## β-gallium sesquioxide, substitutional S impurity at the O site next to a substitutional Zn impurity at the Ga site, charge +3, at a 6-fold site of Ga and a 4-fold site of O, C1 but nearly Cs symmetry, local vibrational mode: the highest of 2
DFT (r2SCAN) results
remark: its lab check passed, but had no case like this
harmonic wavenumber: 906 cm-1
harmonic wavenumber (³⁴S in place of ³²S at the defect's S): 900 cm-1

## non-crystalline In–Ga–Zn oxide with [In]:[Ga]:[Zn] = 1:4:1, Zn atom (bonded to 4 O; to 5 O without the defect; 2.62 Å from the defect) at interstitial H (charge -1; as H on metal; nearest metals In at 1.9 Å, Ga at 1.9 Å, Zn at 2.6 Å, Ga at 2.8 Å and Zn at 3.1 Å)
LAK on r2SCAN geometries results
remark: such values missed their lab check; a learned potential made the glass; usually not the lowest form at this charge; includes a lasting rearrangement of the glass; the sign means little, as η is near 1
quadrupole coupling C_Q of ⁶⁷Zn: -29.1 MHz

## aqueous-phase TS2 for Sc-O bond dissociation of the Sc silicate cluster Sc(OH)2(H2O)-OSi(OH)3 by HF, 3 further explicit waters, etchant at 1 mol/L, a path on which the metal first binds the new group; at this point: Sc-O breaks
ωB97M-V/SMD//B3LYP-D4 results
Sc-O Wiberg bond order (bond to the leaving group): 0.10
intrinsic atomic orbital charge on the central Sc: 1.43 e
intrinsic atomic orbital charge on the leaving O: -1.05 e

## HfO2/SiO2 on Si(001), O atom (bonded to 1 Si at 1.66 Å and 2 Hf at 2.11 to 2.28 Å; 4.7 Å from the defect's centre; 0.4 Å into the amorphous SiO2 from the SiO2/HfO2 interface nearest the channel's upper face) at an O vacancy (charge 0; 0.5 Å into the amorphous SiO2 from the SiO2/HfO2 interface nearest the channel's upper face) in a stack
PBEsol ΔSCF on HSE06 geometries results
remark: atoms' shifts narrowly missed their lab check; one small model of the interface; a final state kept from drawing electrons into an empty level
core-level O 1s binding-energy shift (relative to the mean line inside the amorphous SiO2 on the channel's upper face without the defect): -0.12 eV
initial-state part of the O 1s shift (relative to the mean line inside the amorphous SiO2 on the channel's upper face without the defect): 0.55 eV
final-state (screening) part of the O 1s shift (relative to the mean line inside the amorphous SiO2 on the channel's upper face without the defect): -0.67 eV

## wurtzite gallium mononitride (P63mc), Na at an interstitial site, charge +1, no free-carrier scattering, 1e20 defects/cm³, 300 K, relaxation-time approximation
HSE06 (partly with r2SCAN force constants) + T-matrix and Boltzmann transport results
remark: the same calculation in r2SCAN missed its lab check on dopants that give free carriers; the defect's scattering is probably a little low
phonon frequency (below which 50% of the heat is carried): 2.2 THz
phonon mean free path (below which 50% of the heat is carried): 1100 nm

## dissociation of adsorbed N2H4 into 2 adsorbed NH2 on Mo(321) with 3.0 preadsorbed (CH3)3CN per nm², 1.67 nm² cell
harmonic transition-state theory on rev-vdW-DF2 results
remark: this method missed its lab check on clean surfaces' barriers; the layer has a lower arrangement that the search missed; the layer rearranges into a higher form than its reference, and a lower one may exist; the search may have missed a lower arrangement of the layer
log10 of the forward rate constant in s⁻¹ (200 °C): 11.7
log10 of the forward rate constant in s⁻¹ (300 °C): 12.0
log10 of the forward rate constant in s⁻¹ (400 °C): 12.2
log10 of the backward rate constant in s⁻¹ (300 °C, per site at unit coverages): -18.1

## titanium(IV) carbide (Fm-3m), substitutional Sn impurity at the C site
DFT (r2SCAN) results
remark: not checked against measurements
solution energy (against bulk Sn and diamond): 6.87 eV

## 3C-carborundum, substitutional Zn impurity at the Si site, 3C polytype, charge -1, spin 1/2, about C3v symmetry, nucleus: C with 4 Si at 1.87 to 1.90 Å, 6.35 Å from the atom with the most spin, mean of 3 alike
r2SCAN on HSE06 geometries results
net spin on the atom (in its Voronoi cell): 0.013 electrons